Tl3Cu2Br2Cl5 [I4/mmm] by r2SCAN+U+rVV10 -> Tl 6s orbital occupancy per atom 1.9, occupied Tl 6s band center relative to the Fermi level -3.30 eV, Tl 6p orbital occupancy per atom 0.8, Cu 3d orbital occupancy per atom 9.5, occupied Cu 3d band center relative to the Fermi level -3.31 eV, Br 4p orbital occupancy per atom 5.4